Calculated properties

Cl impurity at the hcp Ru (101̄3)[12̄10] symmetric tilt GB, 1.5 solutes per nm² of boundary by r²SCAN (remark: this method missed its lab check) → segregation energy from its most stable site in bulk Ru (negative if bound) (most stable site) -1.41 eV